Ru(0001) + (2×2)-O_hcp at θ = 1/4, reaction MoCl5 → MoCl4* + Cl* at a full inhibitor layer of aniline (bound by aniline → C6H6N* + ½ H2; 4.0 per nm²), less one molecule per cell,, lateral cell area 1.76 nm², under 10 Pa of gas
functional: transition-state theory on r2SCAN+rVV10
remark: not checked against measurements; the product can fall back, so it assumes a further step that takes 1 s; with estimated vibrations
lg(r_net / s⁻¹) per site, competing pathways excluded, T = 250 °C: -8.2
lg(r_net / s⁻¹) per site, competing pathways excluded, T = 400 °C: -6.2
lg(r_net / s⁻¹) per site, competing pathways excluded, T = 550 °C: -4.9

a-HfO₂ (6.7 OH/nm²), reaction C6H9* + H2O → BuCCH + OH* at a full inhibitor layer of 1-hexyne (bound by BuCCH + OH* → C6H9* + H2O; 5.0 per nm²), lateral cell area 1.19 nm², under 10 Pa of gas
functional: transition-state theory on ωB97M-V//r2SCAN+rVV10
remark: r2SCAN+rVV10 missed its lab check on layers' densities and losses; one patch of a glass that a learned potential made; other bonds change too; the loss may only thin the layer; the reference surface relaxed to a lower form
lg(r_net / s⁻¹) per site, competing pathways excluded, T = 150 °C: 0.6
lg(r_net / s⁻¹) per site, competing pathways excluded, T = 250 °C: 0.7
lg(r_net / s⁻¹) per site, competing pathways excluded, T = 350 °C: 0.8
lg(r_net / s⁻¹) per site, competing pathways excluded, T = 450 °C: 0.8

pristine Cu(110), RuO4 adsorbed, 1.08 nm² supercell
functional: r2SCAN+rVV10
molecular E_ads, negative for exothermic adsorption: -4.95 eV

pristine W(110), bis(diethylamino)silane adsorbed on a full inhibitor layer of aniline (bound by aniline → C6H6N* + ½ H2; 2.7 per nm²), 1.48 nm² supercell
functional: transition-state theory on rev-vdW-DF2//r2SCAN+rVV10
remark: not checked against measurements; with estimated vibrations
Arrhenius activation energy for molecular desorption (250 °C): 0.65 eV
base-10 logarithm of the rate constant for desorption of the intact molecule in s⁻¹ at 150 °C: 11.1
base-10 logarithm of the rate constant for desorption of the intact molecule in s⁻¹ at 250 °C: 12.6

pristine TiN(100), bis(1-dimethylamino-2-propoxo)copper adsorbed on a full inhibitor layer of aniline (bound by aniline → C6H6N* + ½ H2; 4.5 per nm²), less one molecule per cell,, 1.78 nm² supercell
functional: r2SCAN+rVV10
remark: not checked against measurements; its electronic state is in doubt
molecular E_ads, negative for exothermic adsorption: -0.86 eV

bare TiN(100) vs. amorphous HfO₂ (6.7 OH nm⁻²), initial uptake of tetrakis(tert-butoxo)hafnium with no inhibitor, gas-phase precursor at a pressure of 10 Pa
functional: transition-state theory on rev-vdW-DF2//r2SCAN+rVV10 (no better than guessing on published processes)
remark: this method missed its lab check on sticking probabilities; first steps on ideal surfaces, not a film's selectivity; one patch of a glass that a learned potential made; this approach missed its lab check on selectivity; uptake on TiN(100) may be too high
decimal log of the ratio of uptake rates on TiN(100) and on HfO₂ at 150 °C: 0.0
decimal log of the ratio of uptake rates on TiN(100) and on HfO₂ at 250 °C: 0.0

Si(110) slab with one H adsorbed on each Si atom of the top layer, HfCl4 adsorbed, lateral cell area 1.25 nm², under 10 Pa of gas
functional: transition-state theory on r2SCAN+rVV10
remark: not checked against measurements
log10(θ) at adsorption-desorption equilibrium for the intact molecule, 250 °C, reactions ignored: -9.5

disordered RuO₂ on Ru(0001) with an OH density of 3.8 nm⁻² (ruthenium native-oxide model), reaction C4H9S* → C4H9* + S* at a full inhibitor layer of butanethiol (bound by BuSH + OH* → C4H9S* + H2O; 3.8 per nm²), 1.57 nm² supercell
functional: rev-vdW-DF2//r2SCAN+rVV10
remark: r2SCAN+rVV10 missed its lab check on layers' densities and losses; its electronic state is in doubt; one patch of a glass that a learned potential made
activation barrier: 1.44 eV

Cu2O(100) with 5.6 bridging OH per nm² (a model of copper's native oxide), carrying the product of Mo(cht)(CO)3 → Mo(cht)(CO)2* + CO, reaction Mo(cht)(CO)2* + H2 → Mo(cht)(CO)2(H2) (which leaves the surface), 1.43 nm² supercell
functional: rev-vdW-DF2//r2SCAN+rVV10
remark: not checked against measurements; the reference surface relaxed to a lower form
activation barrier from the adsorbed state: 0.81 eV
apparent barrier (transition state vs. separated reactants): 0.72 eV
final-state energy with products adsorbed, relative to reactants at infinite separation: 0.21 eV
energy of the separated products relative to the separated reactants: 0.86 eV
energy of desorption of the volatile product: 0.65 eV

non-crystalline Si₃N₄ with 4.3 surface NH₂ and 4.3 surface NH per square nanometer, H2O adsorbed on a full inhibitor layer of butanoic acid (bound by nPrCOOH + NH2* → C4H7O2* + NH3; 4.3 per nm²), lateral cell area 1.16 nm², under 10 Pa of gas
functional: transition-state theory on rev-vdW-DF2//r2SCAN+rVV10
remark: r2SCAN+rVV10 missed its lab check on layers' densities and losses; one patch of a glass that a learned potential made; the slab has a lower form
log10(θ) at adsorption-desorption equilibrium for the intact molecule, 250 °C, reactions ignored: -6.4

dehydrated a-SiO₂ (1.4 free OH nm⁻², strained and exposed Si), reaction Mo(PhEt)2 → Mo(PhEt)* + PhEt (with further changes of bonds; Mo(PhEt)2 = bis(ethylbenzene)molybdenum), 1.45 nm² supercell
functional: optB88-vdW//r2SCAN+rVV10
remark: not checked against measurements; one patch of a glass that a learned potential made; the slab has a lower form
E(separated products) − E(separated reactants), with the surface annealed: -0.44 eV

a-Al₂O₃ (7.2 OH/nm²), reaction O-H* + MoO2(acac)2 → O-MoO2(acac)* + Hacac (MoO2(acac)2 = bis(acetylacetonato)dioxomolybdenum) at a full inhibitor layer of aniline (bound by aniline + OH* → C6H6N* + H2O; 4.5 per nm²), 1.11 nm² supercell
functional: optB88-vdW//r2SCAN+rVV10
remark: not checked against measurements; a surface atom is drawn up, over an unknown barrier; crowded by its periodic images; from a constrained structure, not a true saddle; one patch of a glass that a learned potential made; the slab has a lower form
activation barrier from the adsorbed state: 5.33 eV